{"compound": "hexagonal RbAgS", "space_group": "P6_3/mmc", "method": "DFT-PBEsol", "computed E_g (direct) [eV]": 0.289}